Compound & Case & Method & Remark & Energy change on moving the solute from a substitutional site in bulk Mo to the segregation site [eV] \\
\hline
Sn in bcc Mo at the Σ = 3 symmetric tilt boundary, GB plane (111), rotation axis [1-10] & on a Mo site at a distance of 2.9 Å from the grain boundary plane, 1 solute atom per 0.69 nm² of boundary & r2SCAN meta-GGA & this method missed its lab check & -0.06 \\